First-principles data

## NbSi2 in P6222
r²SCAN + defect scattering theory results
remark: not checked against measurements; this defect holds the excess only above a site fraction of about 3e-14 at 400 °C
residual resistivity per at.% excess Nb in the dilute limit, with Nb_Si antisite defects: 56.9 μΩ·cm